Computed values

With DFT (LDA), we obtain for a neutral Li interstitial in Ge8SSe6Te (P1) (32-atom cell, from the pure elements) (remark: doubtful: it includes the strain energy of another functional's geometry) a ΔEf of -0.2 eV.